DFT results

| Formula | Symmetry | System | Functional | Remark | Ionization potential [eV] | measured |
|---|---|---|---|---|---|---|
| SiS₂ | P2₁/c | 2D sheet, 2 layers | SCAN | - | 6.75 | - |
| CaI2 | Pnnm | (001) surface, 11.4 Å film | PBEsol | - | 5.95 | - |
| InAlN₂ | P3m1 | (11-20) surface, 8.3 Å film | revPBE+D3(BJ) | - | 5.19 | - |
| YNbO₄ | P2/c | (001) surface, 5.3 Å film | PBEsol | - | 7.28 | - |
| 3C-SiC | F-43m | (110) surface, 6.2 Å film, hydrogen-capped | HSE06@PBE | - | 5.78 | - |
| chalcopyrite ZnSiAs₂ | I-42d | (110) surface, 5.9 Å film | HSE03 | - | 5.50 | - |
| GaAlP2 | P3m1 | (11-20) surface, 3.9 Å film | HSE06@PBE | - | 6.38 | - |
| BiSbTe₄ | C2/m | (010) surface, 4.6 Å film | r²SCAN | - | 4.09 | - |
| In₃AlP₄ | P3m1 | (11-20) surface, 4.1 Å film | PBEsol | - | 5.71 | - |
| W₂Te₃S | Cm | 2D sheet, 2 layers | r²SCAN+rVV10 | doubtful | 4.95 | - |
| α-quartz SiO2 | P3121 | (0001) surface, 5.5 Å film | HSE06@PBE | - | 9.67 | SiO2 (amorphous): ionisation energy = 9.4 eV |
| BP | P6₃/mmc | 2D sheet, 3 layers | MS2 | - | 5.25 | - |